Calculated properties

single hafnium adatom at an A-type step, with its square microfacet, on Rh(111); r2SCAN+rVV10 (remark: this method missed its lab check on metal adatoms; the slab's magnetism may be an artefact); adsorption energy at the step's foot, from the free atom (negative if bound): -9.102 eV
reaction Ru(Me-amd)2(CO)2* → Ru(Me-amd)2(CO)* + CO* on Ru(10-15) precovered with 5.9 NH per nm², 1.69 nm² cell, Me-amd: N,N'-dimethylacetamidinate; r2SCAN+rVV10//rev-vdW-DF2 (remark: the same calculation in rev-vdW-DF2 missed its lab check on clean surfaces' barriers; the layer rearranges into a higher form than its reference, and a lower one may exist; the search may have missed a lower arrangement of the layer; any barrier to entering the layer is left out); energy of the transition state relative to the gas-phase reactant: -3.23 eV
O vacancy decorated with 2 H atoms in the interfacial region of HfO2 on Ge(001), 0.4 Å into the amorphous HfO2 from interface 1, the upper (001) face of Ge against HfO2; DFT (r2SCAN) (remark: one site in one model; includes a wider rearrangement of the stack; the carrier is trapped on other atoms nearby; not checked against measurements); binding energy (positive if bound) relative to 2 free H atoms (charge +1 before and after): 5.93 eV
bare (0001)-oriented cobalt surface, surface Co atom (bonded to 9 Co, and to Cl of the adsorbate; 0.1 Å above the adsorbate-free surface's top heavy atom; one of 6 alike) beside the adsorbed product of the step SiH2Cl* → SiH2* + Cl* (earlier: SiH2Cl2 dissociates at its bond to Cl), coverage 1.19 per nm²; RPBE ΔSCF on r2SCAN+rVV10 geometries (remark: its lab check passed, but had no case like this; the product may have lower forms; about the mean of a spin-split line); core-level Co 2p3/2 binding-energy shift (relative to the substrate's own line): -0.17 eV
amorphous In-Zn oxide (In:Zn = 2:1), O atom (bonded to 4 In; 3.63 Å from the defect) at an O vacancy holding two H (charge +2; as one H on metal and a hydroxyl; the missing O was bonded to 4 In; nearest metals In at 1.9 Å, In at 2.4 Å, In at 2.5 Å, In at 2.9 Å and Zn at 3.5 Å); LAK on r2SCAN geometries (remark: such values missed their lab check; a learned potential made the glass); quadrupole coupling C_Q of ¹⁷O: -2.16 MHz
alpha-gallium nitride, B_Ga-Va_N associate, charge +3, Cs symmetry, local vibrational mode: the 6th highest of 9, mostly of atoms other than the defect's B, in a phonon gap; DFT (r2SCAN) (remark: its lab check passed, but had no case like this); isotope shift of the harmonic wavenumber (¹⁰B in place of ¹¹B at the defect's B): 0.7 cm-1
cubic Y2O3 (space group Ia-3), Zr on Y's site next to a vacancy of O, charge 0, spin 1/2, on the Y site with 6 O at a mean 2.28 Å, about C1 symmetry, nucleus: Y with 5 O at 2.26 to 2.32 Å, 3.75 Å from the atom with the most spin; DD-PBE0 on HSE06 geometries; net spin on the atom (in its Voronoi cell): 0.149 electrons
Co(CH2CHCH2)(CO)3* → Co(CH2CHCH2)(CO)2* + CO* on the (100) face of CoSi, Co/Si-terminated, with 2.6 N(CH3)2 nm⁻² preadsorbed, 1.56 nm² cell; rev-vdW-DF2 (remark: this method missed its lab check on clean surfaces' barriers); energy of the transition state relative to the gas-phase reactant: -1.41 eV
amorphous In-Ga-Zn-O (In:Ga:Zn = 1:1:4), O atom (bonded to 1 Ga and 2 Zn; 2.95 Å from the defect) at an O vacancy holding one H (charge +1; as H on metal; the missing O was bonded to 2 Ga and 2 Zn; nearest metals Ga at 1.8 Å, Ga at 1.9 Å, Zn at 2.5 Å, Zn at 2.7 Å and Zn at 3.3 Å); DFT (r2SCAN) (remark: such values missed their lab check; a learned potential made the glass; includes a lasting rearrangement of the glass; the sign means little, as η is near 1); quadrupole coupling C_Q of ¹⁷O: 3.98 MHz; field-gradient asymmetry η: 0.99
amorphous In-Zn oxide (In:Zn = 5:1), O atom (bonded to 4 In; 2.47 Å from the defect) at interstitial H (charge -1; as H on metal; nearest metals In at 1.8 Å, In at 1.9 Å, In at 2.1 Å, Zn at 3.1 Å and In at 3.4 Å); DFT (r2SCAN) (remark: not checked against measurements; a learned potential made the glass; the structure isn't a minimum in HSE06; usually not the lowest form at this charge; without the cell's charged background, about 0.2 eV higher per unit of positive charge; with the core hole its sign may differ); initial-state O 1s binding-energy shift (relative to its element's mean in the defect-free film): -0.35 eV; initial-state O 1s binding-energy shift (relative to the same atom without the defect): -0.32 eV
amorphous oxide of Ga and Zn in the atomic ratio 1:2, O atom (bonded to 1 Ga and 3 Zn at 1.84 to 2.05 Å), defect-free, quenched sample 4; r2SCAN with semicore states (remark: such values missed their lab check; a learned potential made the glass); quadrupole coupling C_Q of ¹⁷O: -2.13 MHz
wurtzite ZnO (space group P63mc), Li on Zn's site next to Na on Zn's site, charge -1, spin 1/2, about C1 symmetry; DD-PBE0 on HSE06 geometries; net spin on all the Li atoms: 0.00 electrons; net spin on all the Na atoms: 0.01 electrons; net spin on all the O atoms: 0.97 electrons; net spin on all the Zn atoms: 0.01 electrons